Calculations on V_O migration along the (100) twin boundary of monoclinic ZrO$_2$ (charge 0) with DD-PBE0 (remark: the same calculation in r2SCAN missed its lab check; not relaxed in its magnetic state) yield a segregation energy from the same defect in bulk ZrO2 (negative if bound) of 0.03 eV.